TiHBr3 adsorbed on Al-terminated Al3Ti(110) was studied in r²SCAN+rVV10//rev-vdW-DF2 (remark: the same calculation in rev-vdW-DF2 missed its lab check), where its E_f [reference phases: Ti(s), HBr(g), H2(g)] equals -6.35 eV.